With r2SCAN, we obtain for the V(S)^0 defect (next to 6 Mg) in MgSnS2 [Pmmm] (24-atom cell) an average nearest-neighbor outward relaxation at the defect site of 0.233 angstrom and a maximum atomic displacement in the host lattice of 1.149 angstrom.
Calculations on a (010)-oriented Pd5Se4 surface [P2_1/c] (9.2 Å film) with optB88-vdW yield a vacuum work function of 5.1 eV.
Calculations on the Pb(Pt) defect in alpha-diplatinum silicide (1 in 16) with mBEEF yield a DOS within ~0.4 eV of EF of 0.344 states/eV per atom.
Calculations on Ga substituting for Pt in PtPdCuSn [I-4m2] (1 in 8) with r2SCAN+rVV10 (remark: doubtful: it includes the strain energy of another functional's geometry) yield a ΔE_sub of 1.4 eV.
Calculations on a (010)-oriented Y3Sc2InN6 surface [Cmmm] (14.2 Å film) with r2SCAN yield a surface energy σ of 1.1 J m⁻².
Calculations on a (100)-oriented Sr2CoOsO6 surface [I4/m] (8.2 Å film) with r2SCAN yield a DOS within ~0.2 eV of EF of 0.241 states/eV per atom, a near-EF spin polarization of 60.60 % and a maximum spin magnetic moment on a single atom of 2.751 μB.
With PBEsol, we obtain for Zr4NbPd3 [P4/mmm] a lowest optical-branch frequency at the BZ center (negative for an imaginary mode) of 49.32 cm-1.
Calculations on the B(C) defect (next to 2 Si and 2 Ti) in Ti2Si3C5 [I-4m2] (1 in 25) with PBEsol yield a theoretical HOMO-LUMO energy gap ΔEHL of 0.142 eV.